{"formula": "NiTi3V2(PO4)6", "sg": "R3", "xc": "r2SCAN+U", "rms displacement along one axis at 0 K (Ni) [Å]": 0.039, "rms displacement along one axis at 0 K (Ti) [Å]": 0.038, "rms displacement along one axis at 0 K (V) [Å]": 0.041, "rms displacement along one axis at 0 K (P) [Å]": 0.038, "rms displacement along one axis at 0 K (O) [Å]": 0.058}
{"formula": "Ti7TaC8", "sg": "Fm-3m", "xc": "DFT-r2SCAN", "rms displacement along one axis at 0 K (Ti) [Å]": 0.036, "rms displacement along one axis at 0 K (Ta) [Å]": 0.025, "rms displacement along one axis at 0 K (C) [Å]": 0.050}
{"formula": "NaAlO2", "sg": "P41212", "xc": "DFT-r2SCAN", "rms displacement along one axis at 0 K (Na) [Å]": 0.067, "rms displacement along one axis at 0 K (Al) [Å]": 0.044, "rms displacement along one axis at 0 K (O) [Å]": 0.059}
{"formula": "MgZnTe2", "sg": "P3m1", "xc": "r2SCAN+rVV10", "rms displacement along one axis at 0 K (Mg) [Å]": 0.062, "rms displacement along one axis at 0 K (Zn) [Å]": 0.052, "rms displacement along one axis at 0 K (Te) [Å]": 0.042}